Computed values

PBEsol+D3 gives C6H3Cl2NO2 (P21/m) an electron band mass of 2.58 m₀.
r²SCAN+SOC gives MnCrNb2 (Fm-3m) a density of states within about 0.2 eV of the Fermi energy of 0.826 states/eV per atom.